Ga2Al3As3Sb2 [R3m]; GGA-PBE; energy of mixing ΔE_mix (reference states: Ga5As3Sb2 and Al5As3Sb2, both in space group R3m): 3.040 meV/atom